First-principles data

Rb3Lu2ScPo6 [C2/m] was studied in DFT (r2SCAN), where its theoretical energy gap equals 1.26 eV.
Tl substituting for Cd in Cd2SnO4 [Pbam] (1 in 8) was studied in DFT (PBEsol), where its substitution energy E_sub equals 1.33 eV.
Within hybrid DFT (HSE06), Ga incorporated on the Cd sublattice (Ga_{Cd}) in cadmium difluoride (CdF2) [P42/mnm] (1/8 substitution) (remark: doubtful: it includes the strain energy of another functional's geometry) is found to have a substitution energy E_sub of 0.26 eV.
Within HSE03+SOC, Ca3Ag2F8 [P2/m] is found to have a theoretical lowest direct bandgap of 4.075 eV.
the Ti6O(010) surface [Cmmm] (4.1 Å thick film) was studied in DFT (r2SCAN), where its surface energy γ equals 2.62 J/m^2.
A neutral Pt-on-Ga antisite defect (Pt_{Ga}) in Pt4GaSn [P4/mmm] (supercell of 24 atoms) was studied in DFT (r2SCAN), where its near-Fermi-level density of states (DOS, window half-width ≈ 0.4 eV) equals 0.466 states/eV per atom.
Hf3Sc3Au8 [Amm2] was studied in DFT (PBEsol), where its volume per atom equals 18.5 Å^3/atom.
V4Cr3Ru [Pmmm] was studied in DFT (PBEsol), where its a equals 2.899 Å, its unit-cell parameter b equals 4.130 Å, its lattice constant c equals 8.172 Å, its density ρ equals 7.820 g/cm^3, its ⟨d_NN⟩ equals 2.487 Å and its mean interatomic distance between vanadium and its 8 nearest neighbouring atoms equals 2.514 Å.
the TaCu2(11-20) surface [P6/mmm] (10.5 Å thick film) was studied in r²SCAN+SOC, where its near-Fermi-level density of states (DOS, window half-width ≈ 0.2 eV) equals 0.707 states/eV per atom.
Hf3S2SeTe3 [R3] was studied in optB88-vdW (remark: doubtful: it includes the strain energy of another functional's geometry), where its ΔE_f equals -1.29 eV atom⁻¹.
the CuInSn(11-20) surface [R-3m] (8.9 Å thick film) was studied in hybrid DFT (HSE06), where its near-Fermi-level density of states (DOS, window half-width ≈ 0.2 eV) equals 0.276 states/eV per atom.
The (110) surface of cesium hexachloroselenate(IV) (Cs2SeCl6) [Fm-3m] (3.6 Å thick film) was studied in hybrid DFT (HSE06), where its ionisation energy equals 7.11 eV.
Ge incorporated on the Cu sublattice (Ge_{Cu}) in chalcopyrite CuBS2 (1/8 substitution) was studied in DFT (PBEsol) (remark: doubtful), where its total spin magnetic moment of the cell equals 0.082 μB and its maximum spin magnetic moment on a single atom equals 0.012 μB.
Within hybrid DFT (HSE06), YNi3Si2 [P6/mmm] (remark: doubtful: the cells may be in different spin or electronic states, so their differences needn't come from the stated change) is found to have a near-Fermi-level density of states (DOS, window half-width ≈ 0.4 eV) of 0.480 states/eV per atom.
the RuRh2Pt6(010) surface [C2/m] (7.7 Å thick film) was studied in DFT (r2SCAN), where its ⟨d_NN⟩ equals 2.674 Å, its film thickness measured between the outermost atomic centers equals 5.786 Å and its minimum interatomic distance equals 2.645 Å.
Within hybrid DFT (HSE06), the VMo4Ir5(110) surface [P4/mmm] (7.7 Å thick film) is found to have a theoretical energy gap of 0.00 eV.
The (100) surface of β-RbCrCl3 [C2/m] (12.0 Å film) was studied in DFT (r2SCAN) (remark: not the ground state), where its ionisation energy equals 3.79 eV.
Within vdW-DF, a (100) surface slab of Ir4Al (~9 Å thick ({310} of the parent cubic lattice)) is found to have a near-Fermi-level density of states (DOS, window half-width ≈ 0.2 eV) of 0.885 states/eV per atom.
Within hybrid DFT (HSE06), the In2Ga4As3Sb3(10-10) surface [P31m] (12.7 Å thick film) is found to have an ionisation energy of 4.99 eV.
The (010) surface of LaPbO2Cl [P21/m] (8.2 Å film) was studied in WC, where its ionisation energy equals 5.12 eV.
Within DFT (r2SCAN), Te incorporated on the S sublattice (Te_{S}) in anhydrous magnesium sulfate (MgSO4) [I-4] (1/4 substitution) is found to have a photon energy at which the absorption coefficient reaches 10 μm⁻¹ of 5.309 eV, an optical reflectivity at a wavelength of 589 nm of 3.691 %, a n(589 nm) of 1.476, an optical constant k at λ = 589 nm of 0.000, a n(193 nm) of 1.495 and an optical constant k at λ = 193 nm of 0.034.
Within DFT (PBEsol), the Li3SbNi2O6(010) surface [C2/m] (8.9 Å thick film) is found to have an E_vac − E_CBM of 4.44 eV.
TaNi3Pd3Al [Fmm2] was studied in PET-OMat-S (machine-learned potential), where its compression modulus equals 187 GPa.
A neutral Al vacancy defect (Vac_{Al}) in HfCrRuAl [F-43m] (pure-element reservoirs, 32-atom supercell) was studied in TM, where its formation energy E_f equals 5.23 eV.